First-principles data

Within optB88-vdW//r2SCAN+rVV10, the reaction O-[C5H13O2Si]* + MoO2Cl2 → O-MoOCl2(O[C5H13O2Si])* at a full inhibitor layer of trimethoxy(propyl)silane (bound by Si(nPr)(OMe)3 + H* → SiC5H13O2* + CH4O; 2.8 per nm²), less one molecule per cell, on a-SiO₂ (4.1 OH/nm²) (1.45 nm² supercell) (remark: not checked against measurements; from a constrained structure, not a true saddle; one patch of a glass that a learned potential made; the slab has a lower form; the true top may be higher) is found to have a transition-state energy referenced to the reactants at infinite separation of 0.48 eV and an energy barrier with respect to the adsorbed state of 1.41 eV.
Within optB88-vdW//r2SCAN+rVV10, the reaction Mo(PhEt)2 → C16H19Mo* + H* (by C-H scission; Mo(PhEt)2 = bis(ethylbenzene)molybdenum) at a full inhibitor layer of (dimethylamino)trimethylsilane (bound by SiMe3(NMe2) → SiC5H14N* + ½ H2; 2.0 per nm²) on clean tungsten (110) surface (1.48 nm² supercell) (remark: not checked against measurements; a structure isn't fully relaxed; an unconfirmed saddle; other bonds change too; the inhibitors move aside, over an unknown barrier) is found to have a transition-state energy referenced to the reactants at infinite separation of 1.19 eV and a transition-state destabilization by the inhibitor (positive if raised), inhibited minus uninhibited surface at their respective best sites of 4.07 eV.
Within optB88-vdW//r2SCAN+rVV10, the reaction RuO4 → RuO4* (in which the surface's Si-N bond parts) at a full inhibitor layer of hexafluoroacetylacetone (enol) (bound by Hhfac + NH2* → C5HO2F6* + NH3; 1.7 per nm²) on a-Si₃N₄ with 4.3 NH₂/nm² and 4.3 NH/nm² (1.16 nm² supercell) (remark: not checked against measurements; a structure isn't fully relaxed; from a constrained structure, not a true saddle; its edge-sharing tetrahedra may be unusually reactive; one patch of a glass that a learned potential made; the slab has a lower form) is found to have a transition-state energy referenced to the reactants at infinite separation of 2.58 eV, an energy barrier with respect to the adsorbed state of 3.15 eV and a transition-state destabilization by the inhibitor (positive if raised), inhibited minus uninhibited surface at their respective best sites of 2.39 eV.
Within optB88-vdW//r2SCAN+rVV10, the reaction SiMe2(NMe2)2 → C6H17N2Si* + H* (by C-H scission; SiMe2(NMe2)2 = bis(dimethylamino)dimethylsilane) on clean molybdenum (110) surface (1.12 nm² supercell) (remark: r2SCAN+rVV10 missed its lab check on barriers) is found to have a transition-state energy referenced to the reactants at infinite separation of -1.23 eV.
The reaction O-H* + Hf(NMe2)4 → O-Hf(NMe2)3* + HNMe2 (Hf(NMe2)4 = tetrakis(dimethylamido)hafnium) at a full inhibitor layer of trichloro(propyl)silane (bound by Si(nPr)Cl3 + H* → SiC3H7Cl2* + HCl; 2.5 per nm²) on amorphous HfO2 with 6.7 OH per nm² (1.19 nm² cell) was studied in optB88-vdW//r2SCAN+rVV10 (remark: not checked against measurements; a higher saddle may lie on the way; a surface atom is drawn up, over an unknown barrier; an unconfirmed saddle; one patch of a glass that a learned potential made), where its transition-state energy referenced to the reactants at infinite separation equals 0.73 eV, its energy barrier with respect to the adsorbed state equals 1.90 eV and its transition-state destabilization by the inhibitor (positive if raised), inhibited minus uninhibited surface at their respective best sites equals 2.75 eV.
The reaction C6H13S* + H2 → HexSH + H* at a full inhibitor layer of hexanethiol (bound by HexSH + OH* → C6H13S* + H2O; 4.5 per nm²) on a-Al₂O₃ (7.2 OH/nm²) (1.11 nm² supercell) was studied in HSE06-D3(BJ)//r2SCAN+rVV10 (remark: r2SCAN+rVV10 missed its lab check on layers' densities and losses; one patch of a glass that a learned potential made; the slab has a lower form), where its transition-state energy referenced to the reactants at infinite separation equals 1.73 eV and its reaction energy including product desorption, relative to the separated reactants equals 1.43 eV.
Within rev-vdW-DF2//r2SCAN+rVV10, the reaction [C4H9S]* + Mo(cht)(CO)3 → [C4H9S]Mo(cht)(CO)2* + CO (Mo(cht)(CO)3 = tricarbonyl(cycloheptatriene)molybdenum) at a full inhibitor layer of butanethiol (bound by BuSH → C4H9S* + ½ H2; 5.6 per nm²) on bare (100) face of TiN (1.78 nm² supercell) (remark: not checked against measurements; from a constrained structure, not a true saddle; the reference layer relaxed to a lower form) is found to have a transition-state energy referenced to the reactants at infinite separation of 5.27 eV.
Within rev-vdW-DF2//r2SCAN+rVV10, the reaction Hf(NMe2)4 → C8H23HfN4* + H* (by C-H scission; Hf(NMe2)4 = tetrakis(dimethylamido)hafnium) at a full inhibitor layer of HCOOH (bound by HCOOH → CHO2* + ½ H2; 6.7 per nm²) on clean copper (111) surface (1.48 nm² supercell) (remark: not checked against measurements; an unconfirmed saddle; the inhibitors move aside, over an unknown barrier) is found to have a transition-state energy referenced to the reactants at infinite separation of -0.25 eV and an energy barrier with respect to the adsorbed state of 0.57 eV.
The reaction [C4H10O3P]* + MoCl5 → Cl* + [C4H10O3P]MoCl4* at a full inhibitor layer of butylphosphonic acid (bound by BuPO3H2 → PC4H10O3* + ½ H2; 5.7 per nm²), less one molecule per cell, on clean ruthenium (0001) surface (1.57 nm² supercell) was studied in r2SCAN+rVV10 (remark: not checked against measurements; includes a rearrangement of the surface; the reference layer relaxed to a lower form; the top may be a constrained point on the way into the layer), where its transition-state energy referenced to the reactants at infinite separation equals -0.93 eV.
The reaction Si-O + H2O → Si-OH + H-O of one molecule with one Si-O bond in amorphous Na2Si2O5 (at one 1.67 Å bond picked for a low product, with the attacked Si bonded to 4 O, and the leaving O to 2 Si and 1 Na at angles of 92° and 150° to the bond) was studied in r2SCAN on r2SCAN+rVV10 geometries (remark: barely checked against measurements; a learned potential made the glass; other bonds change too; probably about 0.2 eV too low, to judge by coupled cluster on molecules; the search is unsure in glasses with a metal), where its relative TS energy ΔE_TS (w.r.t. the gas-phase reactant and guest-free glass) equals 0.84 eV.